finite-field PBEsol run on hydroxylated (1̄11)-oriented monoclinic HfO₂ surface with 2.3 × 10¹⁴ terminal and 2.3 × 10¹⁴ bridging OH per cm², those unreacted O-H bonds that were held in place (4 per cell) around the step O-H* + Ru(EtCp)(dmpd) → O-Ru(EtCp)* + Hdmpd (dmpd = 2,4-dimethylpentadienyl), 1.3 nm² cell (remark: not checked against measurements; each bond is taken as a local mode) finished: total integrated IR intensity of their stretching bands before the step (out-of-plane polarization) = 104 km/mol
r2SCAN ΔSCF run on cubic BN in F4̄3m, cubic, Mg on the B site neighboring a missing N atom, charge +2, atom: N with 3 B at 1.50 to 1.52 Å and 1 Mg at 1.90 Å, 1.9 Å from the defect (remark: such values missed their lab check) finished: N 1s core-level shift (CLS) referenced to the ideal bulk crystal = -0.47 eV, N 1s initial-state CLS vs. defect-free bulk = -0.57 eV, final-state contribution to the N 1s core-level shift relative to the perfect crystal = 0.10 eV
LAK ΔSCF on r2SCAN geometries run on amorphous In-Ga-Zn oxide (In:Ga:Zn = 4:1:1), O atom (neighbours Ga at 1.82 Å (which has 4 O), In at 2.08 Å (5 O), In at 2.11 Å (4 O); 2.57 Å from the defect) at an O vacancy (charge 0; the missing O was bonded to 2 In and 1 Ga; nearest metals In at 1.3 Å, In at 1.9 Å, Ga at 2.6 Å, Zn at 3.1 Å and In at 3.9 Å) (remark: not checked against measurements; a learned potential made the glass) finished: ΔBE(O 1s) relative to the O mean in the defect-free film = -0.06 eV
RPBE//r2SCAN+rVV10 run on GaN(0001) with adsorbed H, reaction N2H4(g) + H* → N2H3* + H2(g) (exchange with a surface group; the molecule's H atom bonds to the surface group's H atom, and the rest of the molecule stays on the surface) at a surface Ga atom, H on three top atoms in four, 1.05 nm² cell (remark: not checked against measurements) finished: binding energy before reaction (negative if bound) = -0.98 eV, energy of reaction between isolated reactants and isolated products = -0.57 eV, energy change from separated reactants to products still adsorbed on the surface = -0.53 eV, product desorption energy = -0.04 eV
r2SCAN+rVV10//rev-vdW-DF2 run on the reaction H2O* + Cl* → HCl* + OH* on Ru(0001) precovered with 5.9 Cl per nm², 1.02 nm² cell (remark: the same calculation in rev-vdW-DF2 missed its lab check on clean surfaces' barriers; the clean surface's value is doubtful) finished: ΔEa,app (covered − clean), with gas-phase reference states = 0.56 eV
TASK run on an As vacancy near the interface of Al2O3 on Ga-terminated GaAs(001), 4.7 Å into the GaAs from interface 1, the upper cation-terminated (001) face of GaAs against Al2O3, at a site bonded to 4 Ga (remark: one site in one model; the same calculation in HSE06 missed its lab check) finished: +1/-1 trap level above the GaAs valence band edge = 0.62 eV
HISS run on monoclinic Ga₂O₃, Re on the Ga site, on the Ga site with 6 O neighbours at a mean 2.00 Å, net spin 2 μB at charge +2 and 3 μB at charge +1 (remark: the carrier changes its orbital on the way; the host also self-traps holes; such barriers missed their lab check, and real ones can be far lower) finished: hole capture barrier from Marcus theory (initial charge state +1) = 0.27 eV
B2GP-PLYP-D3(BJ)//ωB97X-D3(BJ) run on the gas-phase dissociative ionization e⁻ + Ge(dmae)2 → Ge(dmae) + dmae⁺ (rearranged) + 2 e⁻, dmae: 2-dimethylaminoethoxo (remark: not checked against measurements) finished: thermochemical threshold at 0 K = 8.81 eV
rev-vdW-DF2 run on AlCl₃ adsorbed on the N(CH₃)₂-precovered (4.3 nm⁻²), Al/Sc-terminated Al₃Sc(111) surface, 1.16 nm² cell (remark: the layer rearranges into a higher form than its reference, and a lower one may exist) finished: q_ads (Bader) = -0.06 e, change in surface work function after adsorption = 0.85 eV, highest harmonic vibrational frequency of the adsorbate = 514 1/cm
r2SCAN run on an extra Ba atom in amorphous La2O3, charge +2, mean over cells' lowest sites (remark: this method missed its lab check; a learned potential made the glass) finished: shortest interatomic distance from Ba = 2.51 Å
RPBE on r2SCAN geometries run on Nb_Ti in a-TiSi, mean over sites (remark: not checked against measurements; a learned potential made the glass) finished: substitutional defect formation energy (bulk Nb and bulk Ti reservoirs) = 0.27 eV
RPBE on r2SCAN geometries run on orthorhombic ZrSi₂ in Cmcm, orthorhombic, Feᵢ migration, axes c < a < b finished: μ(Fe) at the transition state = 0.45 μ_B
r2SCAN run on hexagonal MoP in P6̄m2, hexagonal, free-standing (0001) nanofilm (thickness 1.11 nm), 7 atomic layers, both faces Mo-terminated, with 5.5 Cl atoms/nm² adsorbed in an ordered layer on the top face, 300 K, current along [1-100] (remark: not checked against measurements; the adsorbed atoms are so close that they probably repel and overlap) finished: ballistic-limit G/W (chemical potential shift Δμ = -0.2 eV) = 9.58 G₀/nm, ballistic-limit G/W (chemical potential shift Δμ = -0.1 eV) = 9.51 G₀/nm, ballistic-limit G/W (chemical potential shift Δμ = +0.1 eV) = 7.53 G₀/nm, ballistic-limit G/W (chemical potential shift Δμ = +0.2 eV) = 7.84 G₀/nm
r2SCAN run on a-InGaZnO (In:Ga:Zn = 1:2:1), O atom (neighbours Ga at 1.82 Å (which has 4 O), Ga at 1.89 Å (4 O), Ga at 2.23 Å (5 O); 3.09 Å from the defect) at an O vacancy holding one H (charge -1; as H on metal; the missing O was bonded to 1 In and 2 Zn; nearest metals Zn at 1.7 Å, Zn at 1.9 Å, In at 2.3 Å, Ga at 3.3 Å and Ga at 3.7 Å) (remark: not checked against measurements; a learned potential made the glass; metals trap two of the electrons, and in HSE06 such forms are almost never as stable as charge +1; without the cell's charged background, about 0.2 eV higher per unit of positive charge; with the core hole its sign may differ) finished: initial-state ΔBE(O 1s) vs. the O mean in the defect-free film = 0.51 eV, defect-induced initial-state shift in the O 1s binding energy of the same atom = 0.29 eV
r2SCAN run on Au atom dissolved interstitially in amorphous Ta₄₀W₃₅Si₂₅, relaxed from the largest voids, mean over sites (remark: a learned potential made the glass) finished: electrons lost by Au at its resting site (Bader analysis) = -1.51 e, V_Bader(Au) at the energy minimum = 20.2 Å³, magnetic moment of Au at rest = 0 μ_B, minimum interatomic distance to Au at its resting site = 2.40 Å
LAK with a full core hole on r2SCAN geometries run on amorphous In-Ga-Zn oxide (In:Ga:Zn = 4:2:3), O atom (neighbours Ga at 1.83 Å (which has 4 O), Zn at 2.00 Å (4 O), In at 2.11 Å (5 O); 2.72 Å from the defect) at an O vacancy (charge 0; the missing O was bonded to 2 In and 2 Zn; nearest metals Zn at 1.8 Å, In at 1.9 Å, Zn at 2.1 Å, In at 2.4 Å and Ga at 3.4 Å) (remark: such values missed their lab check; a learned potential made the glass) finished: O K-edge absorption onset shift relative to the same atom without the defect = -0.29 eV, O K-edge XAS spectral centroid relative to that of the same atom in the absence of the defect = -0.11 eV